Calculated properties

hexagonal ScInSe2 [P63/mmc] | r2SCAN | density: 5.19 g/cm³ | energy above competing phases: 37 meV/atom | cohesive energy: 4.24 eV/atom
tetragonal AgGa5Se8 [P-4] | r2SCAN+rVV10 | density: 5.32 g/cm³ | energy above competing phases: 13 meV/atom | cohesive energy: 3.47 eV/atom
tetragonal AgHg2InS4 [I-42m] | r2SCAN+rVV10 | density: 6.27 g/cm³ | energy above competing phases: 23 meV/atom | cohesive energy: 2.83 eV/atom
tetragonal Li4Cu2SbAsS8 [P-4] | r2SCAN | density: 3.12 g/cm³ | energy above competing phases: 14 meV/atom | cohesive energy: 3.44 eV/atom
cubic Sc4Ge3 [I-43d] | r2SCAN | density: 4.69 g/cm³ | energy above competing phases: -3 meV/atom | cohesive energy: 4.89 eV/atom | states at Fermi level: 0.11 per eV per atom
Mo4Cr4Re4Si23 [C2] | r2SCAN | density: 7.33 g/cm³ | energy above competing phases: 62 meV/atom | cohesive energy: 5.29 eV/atom
orthorhombic MnNi8Zn3N3 [Pmma] | r2SCAN | density: 8.02 g/cm³ | energy above competing phases: 33 meV/atom | cohesive energy: 4.15 eV/atom | states at Fermi level: 0.47 per eV per atom
Y4ON3 [P4/mmm] | r2SCAN | density: 5.96 g/cm³ | energy above competing phases: 21 meV/atom | cohesive energy: 6.50 eV/atom | states at Fermi level: 0.15 per eV per atom
pyrochlore Gd2Sn2O7 | r2SCAN | density: 7.67 g/cm³ | energy above competing phases: -91 meV/atom | cohesive energy: 5.93 eV/atom
orthorhombic InAl3Sb4 [Pmn21] | r2SCAN | density: 4.61 g/cm³ | energy above competing phases: 9 meV/atom | cohesive energy: 3.18 eV/atom
rhombohedral KTlMgSnO4 [R3c] | r2SCAN | density: 5.30 g/cm³ | energy above competing phases: 107 meV/atom | cohesive energy: 4.21 eV/atom
tetragonal Au2MoO4 [P4/nbm] | r2SCAN | density: 8.59 g/cm³ | energy above competing phases: 133 meV/atom | cohesive energy: 4.49 eV/atom
tetragonal CuAlGeSiP4 [I-4] | r2SCAN | density: 3.45 g/cm³ | energy above competing phases: 2 meV/atom | cohesive energy: 4.05 eV/atom
orthorhombic CaSc2O3F [Cmcm] | PBEsol | density: 3.92 g/cm³ | energy above competing phases: 78 meV/atom | states at Fermi level: 0.32 per eV per atom
tetragonal Mg2CdP2 [I-42d] | r2SCAN | density: 3.28 g/cm³ | energy above competing phases: 85 meV/atom | cohesive energy: 2.77 eV/atom
orthorhombic Pd38Zn6As [Amm2] | r2SCAN | density: 11.19 g/cm³ | energy above competing phases: 38 meV/atom | states at Fermi level: 0.98 per eV per atom
tetragonal Ta4W18AsP [P4mm] | PBEsol | density: 18.14 g/cm³ | energy above competing phases: 84 meV/atom | states at Fermi level: 0.33 per eV per atom
Ba3Te2O7 [C2/c] | r2SCAN | density: 5.98 g/cm³ | energy above competing phases: 95 meV/atom | cohesive energy: 4.71 eV/atom
tetragonal AlZr2Se2 [I4/mmm] | r2SCAN+rVV10 | density: 6.04 g/cm³ | energy above competing phases: 329 meV/atom | cohesive energy: 5.20 eV/atom | states at Fermi level: 0.64 per eV per atom
orthorhombic MgZnBe3Se3S2 [Cmc21] | r2SCAN+rVV10 | density: 3.74 g/cm³ | cohesive energy: 4.01 eV/atom
RbCrGeSe2S2 [R3] | r2SCAN | density: 3.56 g/cm³ | energy above competing phases: 60 meV/atom | cohesive energy: 3.58 eV/atom
Mg4Zn3O7 [I4/mmm] | r2SCAN | density: 5.07 g/cm³ | energy above competing phases: 40 meV/atom | cohesive energy: 4.58 eV/atom
tetragonal Mn5Ga2Si [I4/mmm] | r2SCAN | density: 7.15 g/cm³ | energy above competing phases: 47 meV/atom | cohesive energy: 3.52 eV/atom | states at Fermi level: 0.45 per eV per atom
HfTi3C3N [R3m] | r2SCAN | density: 7.30 g/cm³ | energy above competing phases: 37 meV/atom | cohesive energy: 7.25 eV/atom | states at Fermi level: 0.15 per eV per atom